First-principles data

C2 Ge2 Si3 in R3m, rhombohedral (pressure: 4.5 GPa) was studied in PET-OMat-S (machine-learned potential), where its volume equals 14.6 Å³/atom.
Within PBEsol+SOC, B1 Co6 Ge1 Si1 in P-6, hexagonal (ferromagnetically ordered) is found to have a density of states within about 0.2 eV of the Fermi level of 1.074 states/eV per atom, a largest spin moment on one atom of 0.946 μB and a largest orbital moment on one atom, in size of 0.035 μB.
Within PET-OMat-S (machine-learned potential), Al7 Cu2 Pt5 in Cmmm, orthorhombic (-2.4% (001) biaxial strain) is found to have a volume of 14.2 Å³/atom.
Within rev-vdW-DF2, Hf1 S6 Ta1 Zr1 in R3, rhombohedral is found to have a volume of 20.9 Å³/atom.
Within r2SCAN meta-GGA, Al1 O6 Ta1 Ti1 in P42nm, tetragonal is found to have a density of 6.279 g/cm³, a mean distance to the nearest neighbour of 1.924 Å, a lattice constant a of 4.578 Å, a lattice constant c of 8.880 Å and a mean distance from the Ti site to its 6 nearest neighbours of 1.966 Å.
Within MACE-MPA-0 (machine-learned potential), Ge2 Si1 Sn3 in P3m1, trigonal is found to have an energy of formation of 0.11 eV/atom.
Ge2 La1 Ni1 Ru1 in I-4m2, tetragonal was studied in PBEsol+U+SOC, where its density of states within about 0.2 eV of the Fermi level equals 0.576 states/eV per atom.
Within DD-r²SCANH, C2H6Cl2SO in P21 is found to have a computed band gap of 5.19 eV.
Within DFT (PBEsol), CsIrF6 in R-3m is found to have a spin polarisation near the Fermi level of -100 % and a largest spin moment on one atom of 1.234 μB.
Within PBEsol+SOC, CoSb2O6 (cobalt antimonate) in P-31m, trigonal is found to have a net moment of 0.33 μB/atom.
Cd4 S4 Se1 Zn1 in P1, triclinic was studied in N12, where its computed smallest direct gap equals 1.262 eV.
Within PBEsol+D3(BJ), Br1 Cl3 Ga1 Na1 in P1, triclinic is found to have a hole mass (harmonic mean over directions) of 1.968 m_e.